Within EV93, Ga replacing Al (GaAl) (next to 8 Al, 3 Mo and 1 W) in WMo2Al8 (C2/m) (1 out of 24) is found to have a DOS within ~0.4 eV of EF of 0.197 states/eV per atom.
Ba2Pt6SnGe (C2/m) was studied in BLYP, where its DOS within ~0.4 eV of EF equals 0.336 states/eV per atom.
Within HISS, Sn substituting for Ga (4-fold site) in Ca2ZnGa3Al4 (P-4m2) (1 in 12) is found to have a DOS within ~0.4 eV of EF of 0.182 states/eV per atom.
La6Ge2Te3S (P-1) was studied in hybrid DFT (HSE06), where its DOS within ~0.4 eV of EF equals 0.311 states/eV per atom.
Within HISS, neutral Ni on the Al site (NiAl) (next to 11 Al and 1 Ni) in NiAl8 (I4/mmm) (cell size N_atoms = 27) is found to have a DOS within ~0.4 eV of EF of 0.337 states/eV per atom.
Within DFT-PBEsol, a neutral In vacancy (VIn) in CuInSn2 (P4/mmm) (cell size N_atoms = 32) is found to have a DOS within ~0.4 eV of EF of 0.395 states/eV per atom.
A neutral La-on-Ca antisite in CaLa2Te3 (P-3m1) (24-atom cell) was studied in r²SCAN+SOC, where its DOS within ~0.4 eV of EF equals 0.551 states/eV per atom.
Within hybrid DFT (HSE06), Sr3Ni4Ge4 (I-43m) is found to have a DOS within ~0.4 eV of EF of 0.496 states/eV per atom.
Within r²SCAN+D3(BJ), P replacing Se (PSe) in 2H-niobium(IV) selenide (1 out of 36) (remark: doubtful: the cells may differ in a second way, such as a distortion that only some of them made, so their differences needn't come from the stated change) is found to have a DOS within ~0.4 eV of EF of 0.571 states/eV per atom.
A neutral Ga vacancy (VGa) (next to 10 Ga, 1 Sr and 3 Zn) in SrZn3Ga9 (P-1) (cell size N_atoms = 26) was studied in DFT-PBEsol, where its DOS within ~0.4 eV of EF equals 0.359 states/eV per atom.
Mg14NiSn (P-6m2) was studied in vdW-DF2, where its DOS within ~0.4 eV of EF equals 0.386 states/eV per atom.
Within DFT (r2SCAN), SrCuGe (P213) is found to have a DOS within ~0.4 eV of EF of 0.453 states/eV per atom.
Neutral Ta on the Nb site (TaNb) (site 1 of 2) in TiTa3Nb2C3 (P3m1) (cell size N_atoms = 36) was studied in DFT-PBEsol, where its DOS within ~0.4 eV of EF equals 0.530 states/eV per atom.
Within MS1, KNa2CrO4 (I-42m) is found to have a DOS within ~0.4 eV of EF of 0.181 states/eV per atom, a spin polarization P close to the Fermi level of 100 % and a largest atomic spin magnetic moment of 0.887 μB.
Within r²SCAN-L, Ir4Mg2CdSi (Fmm2) is found to have a DOS within ~0.4 eV of EF of 0.386 states/eV per atom.
A neutral Si vacancy (VSi) in PuPd2Si2 (Fmmm) (cell size N_atoms = 30) was studied in DFT-PBEsol, where its DOS within ~0.4 eV of EF equals 1.723 states/eV per atom, its spin polarization P close to the Fermi level equals 2.36 %, its net spin magnetization integrated over the cell equals 0.359 μB and its largest atomic spin magnetic moment equals 4.876 μB.
Ag3Pd3InSb (Imm2) was studied in optB88-vdW, where its DOS within ~0.4 eV of EF equals 0.380 states/eV per atom.
Within vdW-DF3-opt1, Bi replacing Se (BiSe) (next to 3 Ta) in ZrTaSe4 (P-3m1) (1 out of 16) is found to have a DOS within ~0.4 eV of EF of 0.398 states/eV per atom.
NbSeS (Cm) was studied in DFT (LDA), where its DOS within ~0.4 eV of EF equals 0.743 states/eV per atom.
Within HISS, neutral Ru on the Sc site (RuSc) (site 3 of 3) in Sc5TiRu6 (Cmmm) (cell size N_atoms = 36) is found to have a DOS within ~0.4 eV of EF of 0.399 states/eV per atom.
S replacing C (SC) in tetragonal yttrium dicarbide (S doping level: 6.25%) was studied in hybrid DFT (HSE06), where its DOS within ~0.4 eV of EF equals 0.197 states/eV per atom.
WPtAg (P4/nmm) was studied in DFT-PBEsol, where its DOS within ~0.4 eV of EF equals 0.414 states/eV per atom.
O replacing N (ON) (site 1 of 2) in ScZr5N6 (C2/m) (1 out of 18) was studied in DFT-PBEsol, where its DOS within ~0.4 eV of EF equals 0.312 states/eV per atom.
Within DFT (LDA), 4H(a)-tantalum(IV) selenide is found to have a DOS within ~0.4 eV of EF of 0.681 states/eV per atom.